Computed values

formula, symmetry, theory, result
tetragonal Ca5 In4 La1, P4/mmm, r²SCAN, product of resistivity and electron mean free path along the least favourable axis 63.9 ×10⁻¹⁶ Ω m²
monoclinic Ca3 Ga4 Ge2, C2/m, r²SCAN, number of electrons in occupied 4s states per Ga atom 1.1; normalized first moment of the occupied Ga 4s projected density of states about EF -7.16 eV; number of electrons in occupied 4p states per Ga atom 2.6; normalized first moment of the occupied Ga 4p projected density of states about EF -3.03 eV; number of electrons in occupied 4s states per Ge atom 1.3; normalized first moment of the occupied Ge 4s projected density of states about EF -9.17 eV